Computed values

Calculations on Mo (Im-3m) (+3% shear strain between [001] and [110]) with PBEsol yield a mean distance to the nearest neighbour of 2.672 Å, a shortest distance from Mo to its first shell of neighbours of 2.672 Å and a longest distance from Mo to its first shell of neighbours of 2.748 Å. Calculations on YScInN3 (P3m1) with LAK yield a volume of 13.2 Å³ per atom.